DFT results

Crystal & Space group & Functional & net magnetization [Bohr magnetons per atom] \\
\hline
orthorhombic Al$_{2}$Mo$_{3}$Nb$_{3}$ & No. 25 & r2SCAN & 0.00 \\